First-principles data

Within SevenNet-0 (machine-learned potential), Li3In (space group Fm-3m) (-1.5% uniaxial strain along [110]) is found to have a strain energy E_s of -0.163 meV/atom and a uniaxial stress (tension positive) of 0.368 GPa.